Calculated properties

rVV10 gives Sn<sub>4</sub>S<sub>2</sub>TeSe [Pm] a hole effective mass (harmonic mean over directions) of 0.702 m₀. DFT-PBE gives ordered Sc<sub>0.5</sub>In<sub>0.5</sub>N [R-3m] (+2% (10-10) biaxial strain, out-of-plane dimension fixed) (remark: without LO-TO splitting) a maximum zone-center phonon frequency (no LO-TO splitting) of 534 cm^-1. DFT-r2SCAN gives CoVF<sub>5</sub> [C2/c] a maximum site-projected spin moment of 2.780 μB. DFT-PBE gives PbSi<sub>4</sub>Ge<sub>5</sub> [I-4m2] (remark: doubtful: the gap is so narrow that the bands may be crossed or inverted) a computed minimum direct band gap of 0.015 eV. GFN1-xTB (tight binding) predicts that ZrSi<sub>5</sub>C<sub>6</sub> [P3m1] has a m<sub>e</sub>* of 5.68 m₀. DFT (LDA) gives YAlInN<sub>3</sub> [P3m1] a hole effective mass (harmonic mean over directions) of 0.682 m₀. DFT-r2SCAN gives HfRhGe [P-62m] (under biaxial strain of +1% in the (0001) plane) an out-of-plane strain normal to (0001) of -1.231 %. PBE+D3(BJ) gives Sb4SeTe5 [R-3m] (remark: without LO-TO splitting) a maximum zone-center phonon frequency (no LO-TO splitting) of 177 cm^-1. DFT-PBE predicts that BaLaSn<sub>2</sub>O<sub>6</sub> [R32] (under 12 GPa pressure) has a relative change in volume ΔV/V<sub>0</sub> of -7.698 %. DFT (LDA) predicts that GaSb (under uniaxial strain of +3% in the [111] direction) has a ΔE vs. the undeformed cell of 7.401 meV per atom and a uniaxial stress (tension positive) of 2.837 GPa. PET-OMat-S (machine-learned potential) gives LiCu<sub>2</sub> [P6/mmm] a lowest zone-center optical phonon frequency (negative if imaginary) of -80.24 cm^-1. DFT-PBEsol predicts that GaAlS3 [Cm] has a computed minimum direct band gap of 1.308 eV.